Computed values

Within r2SCAN, Mn substituting for Hf in HfIr3 (space group Pm-3m) (1 in 8) is found to have a substitution energy of 3.86 eV.
aluminum was studied in PBE, where its density of states within about 0.2 eV of the Fermi level equals 0.388 states/eV per atom and its mean Fermi velocity equals 15.00 10⁵ m/s.
Within LDA, the (001) facet of orthorhombic dicobalt carbide (space group #58) (4.2 Å thick layer) is found to have a work function of 5.45 eV.
Within HSE06, the (010) facet of orthorhombic In₃P₂Sb (space group #44) (13.1 Å thick layer) is found to have an ionization potential of 4.97 eV.
Within PBE+D3(BJ), a sheet of BiSbSeTe2 is found to have a computed widest gap near the Fermi level of 0.777 eV and a computed gap between filled and empty levels of 0.777 eV.
orthorhombic VNbO₄ (space group #44) was studied in HSEsol, where its largest spin moment on one atom equals 1.347 μB.
Within PBEsol, orthorhombic Sc₃S₂N (space group #71) is found to have a density of states within about 0.4 eV of the Fermi level of 0.398 states/eV per atom and an energy of mixing from ScS and ScN in the Fm-3m structure of 80.97 meV/atom.
Within PET-OMat-S (machine-learned potential), a neutral Ti interstitial in BaTiO3 (space group Cmm2) (under +2.4% of biaxial strain in the (110) plane, 30-atom cell, from the pure elements) is found to have a defect formation energy of 3.47 eV.